Task: estimate the rVV10 result for Sn2Re2S3Te5 in P3m1.
Answer: density 7.123 g/cm³, mean distance to the nearest neighbour 2.852 Å, lattice constant a 3.460 Å, lattice constant c 30.23 Å and mean distance from the Sn site to its 6 nearest neighbours 3.195 Å

Q: What does HSE06 give for ScIn3N4 in P-43m?
A: The density is 6.073 g/cm³, the mean distance to the nearest neighbour is 2.124 Å, the lattice constant a is 4.957 Å and the mean distance from the In site to its 4 nearest neighbours is 2.162 Å.

Q: What does HSE06 give for Li2SnTe3 in Cc?
A: The density is 4.375 g/cm³, the mean distance to the nearest neighbour is 2.732 Å, the lattice constant a is 7.761 Å, the lattice constant b is 13.71 Å, the lattice constant c is 7.694 Å and the β of the conventional cell is 107.1 °.

Q: What does PBEsol give for HfAlGa2 in P4/mmm?
A: The density is 8.561 g/cm³, the mean distance to the nearest neighbour is 2.856 Å, the lattice constant a is 4.104 Å, the lattice constant c is 3.972 Å and the mean distance from the Al site to its 12 nearest neighbours is 2.871 Å.

Q: What does r2SCAN give for antiperovskite Lu3AlC in Pm-3m?
A: The density is 8.857 g/cm³, the mean distance to the nearest neighbour is 2.560 Å, the lattice constant a is 4.729 Å and the mean distance from the Al site to its 12 nearest neighbours is 3.344 Å.

Task: estimate the r2SCAN+rVV10 result for HfPt2Se5Te in Cm.
Answer: density 8.259 g/cm³, mean distance to the nearest neighbour 2.545 Å, lattice constant a 6.378 Å, lattice constant b 11.07 Å, lattice constant c 6.532 Å and β of the conventional cell 107.9 °

Q: What does r2SCAN give for TiAlO3 in Pnma?
A: The density is 4.558 g/cm³, the mean distance to the nearest neighbour is 1.913 Å, the lattice constant a is 5.194 Å, the lattice constant b is 7.101 Å, the lattice constant c is 4.854 Å and the mean distance from the Ti site to its 8 nearest neighbours is 2.227 Å.

Task: estimate the r2SCAN result for NiAu in Pm-3m.
Answer: density 15.25 g/cm³, mean distance to the nearest neighbour 2.625 Å, lattice constant a 3.031 Å and mean distance from the Ni site to its 8 nearest neighbours 2.625 Å

Q: What does r2SCAN give for Zr2CuAu3 in P4mm?
A: The density is 12.89 g/cm³, the mean distance to the nearest neighbour is 2.815 Å, the lattice constant a is 3.516 Å, the lattice constant c is 8.721 Å and the mean distance from the Cu site to its 10 nearest neighbours is 2.847 Å.

Q: What does r2SCAN give for Ca3Cu7MgZn in R-3m (ordering with R-3m symmetry, 100% of pairs unlike)?
A: The density is 5.381 g/cm³, the mean distance to the nearest neighbour is 2.676 Å, the lattice constant a is 5.268 Å and the lattice constant c is 50.44 Å.

Q: What does HSE06+D3 give for WSSe in P3m1 (ordering with P3m1 symmetry, 20% of pairs unlike)?
A: The density is 8.539 g/cm³, the mean distance to the nearest neighbour is 2.435 Å, the lattice constant a is 3.205 Å and the lattice constant c is 19.34 Å.

Task: estimate the r2SCAN result for KMnOSe in P4/nmm (remark: not the ground state).
Answer: density 3.577 g/cm³, mean distance to the nearest neighbour 2.395 Å, lattice constant a 4.096 Å, lattice constant c 10.46 Å and mean distance from the K site to its 8 nearest neighbours 2.982 Å